HISS predicts that CdHgS2 in R3m (at 3 GPa) has a cell volume per atom of 24.2 Å3/atom.